Computed values

Crystal; Space group; System; Functional; r_min(La–Te), charge state q = 0 [angstrom]; Displacement of La from the lattice site in charge state 0 [angstrom]
BiSbTe3; P2/m, #10; La-for-Sb substitution, chemically ordered alloy; DD-RSH-CAM; 3.20; 0.04